Computed values

Q: What does DFT (r2SCAN) give for orthorhombic Y2ZnS (Cmcm, no. 63)?
A: The width of the energy range where the principal components of Re ε differ in sign is 0.00 eV.